When hexagonal Al₂Th (P6/mmm, hexagonal) (uniaxial [0001] strain of -1.2%) is calculated with PBEsol, the lowest zone-center optical phonon frequency (negative if imaginary) is 154.7 cm⁻¹.
We ran PET-OMat-S+D3(BJ) (machine-learned potential) on rhombohedral MoNa₂O₆Sn (R-3, rhombohedral) and found that its lowest zone-center optical phonon frequency (negative if imaginary) is 74.49 cm⁻¹.